{"formula": "tetragonal AsCr6N2P", "sg": "I-42m, No. 121", "xc": "HSE12", "computed band gap [eV]": 0.00}
{"formula": "trigonal CdSTe2Zn2(11-20)", "sg": "P3m1, No. 156", "case": "6.4 Å thick layer", "xc": "HSE06", "computed band gap [eV]": 2.56}
{"formula": "cubic intermetallic TiVFeCo", "sg": "F-43m, No. 216", "xc": "PBEsol", "computed band gap [eV]": 0.00}
{"formula": "Cs2RbNbOF5", "sg": "I4mm", "xc": "HSE06", "computed band gap [eV]": 0.00}
{"formula": "tetragonal Sr2AlBiO6 (strontium aluminum bismuth oxide)", "sg": "I4/m, No. 87", "case": "(100) surface plane, 5.6 Å thick layer", "xc": "LDA", "computed band gap [eV]": 1.02}
{"formula": "intermetallic IrCuZnGa", "case": "(100) thin film, thickness ~10 Å, Ag replacing the outermost Cu atoms", "xc": "HSE06", "computed band gap [eV]": 0.00}
{"formula": "rhombohedral Ca3Ni7Ge2 (calcium nickel germanide)", "sg": "R-3m, No. 166", "xc": "HSEsol", "computed band gap [eV]": 0.00}
{"formula": "monoclinic In2La2O8RbTl3", "sg": "C2/m, No. 12", "xc": "HSE06", "computed band gap [eV]": 1.83}
{"formula": "trigonal LiBaBiI6 (lithium barium bismuth iodide)", "sg": "P312, No. 149", "xc": "PBEsol", "computed band gap [eV]": 2.56}
{"formula": "rhombohedral MgSn4Te5 (magnesium tin telluride)", "sg": "R-3m, No. 166", "xc": "HSE06", "computed band gap [eV]": 0.27}
{"formula": "AgGaS2", "sg": "Pmn21", "case": "(100) surface, 3.9 Å film", "xc": "HSE06", "computed band gap [eV]": 3.13, "measured": "bulk AgGaS2 (I-42d): band gap 2.56 eV"}
{"formula": "trigonal intermetallic Ru2Co(0001)", "sg": "P-3m1, No. 164", "case": "6.3 Å thick layer", "xc": "PBEsol", "computed band gap [eV]": 0.00}
{"formula": "orthorhombic Sc3RhNi2Ge3 (scandium rhodium nickel germanide)", "sg": "Amm2, No. 38", "xc": "AM05", "computed band gap [eV]": 0.00}
{"formula": "ThAu2In", "case": "(110) film, about 12 Å thick", "xc": "PBEsol", "computed band gap [eV]": 0.00}
{"formula": "Rb3ClBr2", "sg": "P-3m1", "xc": "LDA", "computed band gap [eV]": 3.94}
{"formula": "double perovskite Ca2O6SbSc(010)", "case": "8.5 Å thick layer", "xc": "HISS+SOC", "computed band gap [eV]": 4.68}
{"formula": "orthorhombic Ge2MoSi2W", "sg": "Cmmm, No. 65", "xc": "HSE06", "computed band gap [eV]": 0.00}
{"formula": "cubic NaMoF6 (sodium molybdenum fluoride)", "sg": "Fm-3m, No. 225", "case": "(001) surface plane, 12.6 Å thick layer", "xc": "HSE06", "remark": "doubtful", "computed band gap [eV]": 1.60}
{"formula": "NiAgCu2", "sg": "R-3m", "case": "(11-20) surface, 6.6 Å film", "xc": "PBEsol", "computed band gap [eV]": 0.00}
{"formula": "tetragonal Br2HK(100)", "sg": "I4/mcm, No. 140", "case": "10.9 Å thick layer", "xc": "HISS+SOC", "computed band gap [eV]": 5.94}
{"formula": "intermetallic Ir2Pt", "case": "(010) thin film, ≈12-Å-thick layer", "xc": "TM", "computed band gap [eV]": 0.00}
{"formula": "monoclinic intermetallic FePdNi4(110)", "sg": "C2/m, No. 12", "case": "12.8 Å thick layer", "xc": "HSEsol", "computed band gap [eV]": 0.00}
{"formula": "Pd4Au3In2", "sg": "C2/m", "xc": "SOGGA", "computed band gap [eV]": 0.00}
{"formula": "tetragonal Mg2Sc2Ir4B (magnesium scandium iridium boride)", "sg": "I4/mmm, No. 139", "xc": "HSE12s", "computed band gap [eV]": 0.00}
{"formula": "Ti12CO3N2", "sg": "Cmm2", "xc": "HSE12s", "computed band gap [eV]": 0.00}
{"formula": "monoclinic Bi3S2SbTe4", "sg": "Pm, No. 6", "case": "2D sheet, N = 2 layers", "xc": "rVV10", "computed band gap [eV]": 0.26}
{"formula": "SrAg2Te2", "sg": "P-3m1", "case": "(10-11) surface, 14.2 Å film", "xc": "r2SCAN", "computed band gap [eV]": 1.55}
{"formula": "tetragonal intermetallic ZrIr2(001)", "sg": "I41/amd, No. 141", "case": "12.3 Å thick layer", "xc": "r2SCAN+SOC", "computed band gap [eV]": 0.00, "measured": "bulk ZrIr2 (Laves, Fd-3m): band gap 0 eV (a metal, no gap)"}
{"formula": "Cd2ZnSeTe2", "sg": "Cm", "xc": "HSE06", "computed band gap [eV]": 1.56}
{"formula": "tetragonal intermetallic YAu2Ga2(100)", "sg": "I4/mmm, No. 139", "case": "6.0 Å thick layer", "xc": "HSE06", "computed band gap [eV]": 0.00}
{"formula": "orthorhombic VW2Si6 (vanadium tungsten silicide)", "sg": "C222, No. 21", "case": "(001) surface plane, 6.4 Å thick layer", "xc": "optB88-vdW", "computed band gap [eV]": 0.00}
{"formula": "hexagonal Ag3Sb (silver antimonide)", "sg": "P63/mmc, No. 194", "xc": "HSE06", "computed band gap [eV]": 0.00, "measured": "Ag3Sb (phase not stated): band gap 0 eV (metallic, no gap)"}